Simulation summary

monoclinic AgZn11Ga17 (Cm, #8) by r²SCAN → nearest neighbours (Ga–Ga) 2.56 Å, nearest neighbours (Zn–Ga) 2.56 Å, nearest neighbours (Ag–Ga) 2.61 Å, nearest neighbours (Zn–Zn) 2.64 Å